FeCo2Zn in Fm-3m, No. 225 was studied in r²SCAN+SOC, where its net magnetic moment equals 1.38 μB/atom. Within r2SCAN, Mn3Fe2Co2 in R3m, No. 160 (under biaxial strain of +0.5% in the (0001) plane) is found to have a lattice constant a of 2.437 Å, a lattice constant c of 41.68 Å, a density of 9.163 g/cm³, a mean distance to the nearest neighbour of 2.400 Å, a shortest distance from Fe to its first shell of neighbours of 2.377 Å and a longest distance from Fe to its first shell of neighbours of 2.482 Å. Within r2SCAN, WRhNi2 in I4/mmm, No. 139 (under biaxial strain of -0.5% in the (100) plane) is found to have a volume of 12.4 Å³/atom. Within TASK, Zr2TiVS8 in P-3m1 is found to have a largest spin moment on one atom of 1.558 μB. MgPtNiIn in F-43m (at 6 GPa) was studied in PBEsol+DMFT, where its largest lasting moment of a d shell in the paramagnet equals 0.117 μB, its largest instantaneous moment of a d shell equals 0.914 μB and its mass enhancement of the quasiparticles equals 1.258. Within MACE-MPA-0 (machine-learned potential), ZrNi3Ge2Si2 in Pm is found to have a volume of 14.8 Å³/atom. TiTaNbN3 in P3m1, No. 156 was studied in r2SCAN, where its formation energy equals -1.39 eV/atom. Within vdW-DF, CoPdSn2 in P-3m1, No. 164 is found to have a lowest optical phonon at the zone centre (negative if imaginary) of 120.4 cm⁻¹. Within PET-MAD-S 1.6 (machine-learned potential), Ba5LiZn4 in P4/mmm, No. 123 is found to have a lowest optical phonon at the zone centre (negative if imaginary) of 26.42 cm⁻¹. Cd2Zn5S7 in R3m, No. 160 was studied in Stillinger-Weber (force field), where its elastic constant C44 equals 27.05 GPa, its Poisson's ratio (Hill average) equals 0.322, its longitudinal speed of sound in a polycrystal equals 5.366 km/s, its transverse speed of sound in a polycrystal equals 2.748 km/s and its elastic Debye temperature equals 331.5 K. Within PBEsol, Au2MoO4 in Fd-3m, No. 227 is found to have a volume of 14.4 Å³/atom. Within HSE06, ordered Ba0.8Ca0.2Te in R-3m, No. 166 (biaxially strained by +3% in the (0001) plane, cell otherwise fixed) is found to have a calculated band gap of 2.30 eV. Within HSEsol, In2O3 in Cmc21, No. 36 (under biaxial strain of -1.5% in the (001) plane) (remark: doubtful) is found to have a hole mass (harmonic mean over directions) of 2.505 m_e. SrHOCl in P63mc, No. 186 was studied in HSE06+BSE, where its binding energy of the lowest direct exciton equals 0.816 eV, its energy of the lowest bright exciton equals 5.740 eV and its refractive index at 589 nm with excitons equals 1.768. Within PET-OMat-S (machine-learned potential), Rb2FeSe2 in Ibam is found to have a bulk modulus of 18 GPa. Within r2SCAN, Fe2Ni7 in P-31m is found to have a net magnetic moment of 0.36 μB/atom. Within HSE06, Ti4CoAl3 in Cm, No. 8 (under biaxial strain of +1% in the (001) plane) is found to have a density of states within about 0.2 eV of the Fermi level of 0.524 states/eV per atom, an energy relative to the unstrained cell of 1.822 meV/atom and a mean in-plane stress, positive in tension of 1.942 GPa. Within r2SCAN, Cs2U2O7 in C2/m, No. 12 (under biaxial strain of +1.5% in the (001) plane) is found to have a longest distance from O to its first shell of neighbours of 2.345 Å and a strain normal to the (001) plane of -1.462 %. Within HSE06, Ni2PtAl3 in Cmmm, No. 65 is found to have a calculated band gap of 0.00 eV. Ga3B3As4Sb2 in P3m1, No. 156 (under biaxial strain of -2.4% in the (0001) plane) was studied in r2SCAN, where its energy relative to the unstrained cell equals 14.25 meV/atom. Sc3BiO7 in Cmcm was studied in r2SCAN, where its mean electron effective mass equals 0.75 m_e. Ca2HfTiO6 in I4/m (at 3 GPa) was studied in HSE06, where its calculated smallest direct gap equals 4.659 eV. MoCo2Pt in I4/mmm, No. 139 (at 10 GPa) was studied in LDA, where its net magnetic moment equals 0.00 μB/atom. wolframite-type InVO4 (under biaxial strain of +1.6% in the (001) plane) was studied in PBEsol, where its hole mass (harmonic mean over directions) equals 1.203 m_e, its energy relative to the unstrained cell equals 4.256 meV/atom and its mean in-plane stress, positive in tension equals 4.072 GPa.